Simulation summary

crystal  space group  method  remark  mixing energy relative to SiC and SnC in the P63mc structure [meV per atom]
SnSi$_2$C$_3$  #36  PBE+D3  doubtful: it includes the strain energy of another functional's geometry  21.22